Q: What does the learned potential PET-MAD give for Sr2RuH4 (space group I4/mmm)?
A: The energy of the lowest-lying other polymorph found by crystal structure prediction with respect to the given structure is 1 meV per atom.